Computed values

We ran r2SCAN on BaMg9In2 (space group I41/amd) and found that its g(EF) is 0.45 per eV per atom.
When La8ScIn2 (space group Immm) is calculated with r2SCAN, the g(EF) is 1.03 per eV per atom.
We ran r2SCAN on orthorhombic Rh5CoSc6 (space group Cmmm, no. 65) and found that its g(EF) is 0.26 per eV per atom.
We ran r2SCAN on NbFe4In (space group F-43m) and found that its g(EF) is 0.43 per eV per atom.
We ran r2SCAN on orthorhombic InTiHf3 (space group Cmcm, no. 63) and found that its g(EF) is 0.86 per eV per atom.
When monoclinic Ti4CSe5 (space group C2/m, no. 12) is calculated with r2SCAN, the g(EF) is 0.47 per eV per atom.
We ran r2SCAN on monoclinic Pd2Ca3Sr2 (space group C2/m, no. 12) and found that its g(EF) is 0.43 per eV per atom.
When monoclinic Pd4NiW (space group C2/c, no. 15) is calculated with r2SCAN, the g(EF) is 0.83 per eV per atom.
We ran r2SCAN on orthorhombic Ga4PtPdSc2 (space group Amm2, no. 38) and found that its g(EF) is 0.37 per eV per atom.
We ran r2SCAN on orthorhombic ordered Zr0.5Ti1.5Sb (space group Pmc2_1, no. 26) and found that its g(EF) is 0.49 per eV per atom.
When cubic BiGd (space group Fm-3m, no. 225) is calculated with r²SCAN+rVV10, the g(EF) is 0.12 per eV per atom.
We ran r2SCAN on tetragonal ordered ScIn0.2Al0.8 (space group P4/mmm, no. 123) and found that its g(EF) is 0.39 per eV per atom.
When orthorhombic Sn3GaMg4 (space group Pmm2, no. 25) is calculated with r2SCAN, the g(EF) is 0.35 per eV per atom.
We ran r2SCAN on tetragonal Cu3La4O4S4 (space group I-42m, no. 121) and found that its g(EF) is 0.43 per eV per atom.
When monoclinic ZnAuCs2O (space group P2_1/m, no. 11) is calculated with r²SCAN+rVV10, the g(EF) is 0.11 per eV per atom.
We ran r2SCAN on Ta2Al3 (space group C2/m) and found that its g(EF) is 0.39 per eV per atom.